Formula	Symmetry	Case	Functional	Remark	Result
In2 Pd2 Rh1 Sn1 Y3	Amm2, orthorhombic	-	PET-OMat-S (machine-learned potential)	-	E_f -0.9 eV/atom
PtB	I4/mmm	(100) surface, 5.7 Å film	HSE06	-	theoretical band-gap energy 0.0 eV
Al1 Ga1 Pd1 Ru1	Pmmm, orthorhombic	neutral V(Pd) center, 32 atoms per supercell	r²SCAN	-	average outward relaxation of the first-neighbor shell around the defect -0.113 Å; maximum host-atom displacement 0.129 Å
Al3 Co1 Cu1 Rh1	Amm2, orthorhombic	-	HSE06	doubtful: it includes the strain energy of another functional's geometry	E_f -0.6 eV/atom
Li5CrCl8	Cmmm	neutral Li vacancy (site 2 of 2), 28-atom cell, from the pure elements	r²SCAN	-	energy of formation 5.0 eV
Cd6 Hg1 Mg1 Te8	P1, triclinic	neutral V(Te) center (site 7 of 8), relative to the pure elements, supercell of 32 atoms	HSE06	doubtful: it includes the strain energy of another functional's geometry	energy of formation 3.0 eV
In2 O1 Sc6	Fm-3m, cubic	(111) slab, 10.3-Å-thick slab	r²SCAN+D3(BJ)	-	density of states N(E) averaged over approximately E_F ± 0.2 eV 1.273 states/eV per atom
Ir3 Ni1 Sc4	I4/mmm, tetragonal	Ru(Ir) center (site 1 of 2), site fraction 1/12	r²SCAN	-	length of lattice vector a 4.483 Å; unit cell dimension c 13.00 Å; ⟨d⟩ from the doped site to its 8 NNs 2.750 Å; lattice volume change on a per-atom basis -0.199 %
FeMoO4Cl	P4/nmm	-	optB88-vdW	not the ground state	net magnetic moment μ 0.7 μB per atom
Ga3 In1 Se4	-	free-standing 2D crystal	HSE06	doubtful	conduction band minimum below the vacuum level 3.8 eV
Al2 C2 Hf3 V1	P3m1, trigonal	neutral Vac(V) center, 32 atoms per supercell	r²SCAN	-	density of states N(E) averaged over approximately E_F ± 0.4 eV 0.368 states/eV per atom
Ag4Al	I4/m	(100) surface, 9.5 Å film	LDA	doubtful: it includes the strain energy of another functional's geometry	surface formation energy 1.4 J/m²